Simulation summary

Within r2SCAN, GeO2 (Cc, No. 9) is found to have an average nearest-neighbor distance at the 4-coordinate Ge site of 1.745 angstrom.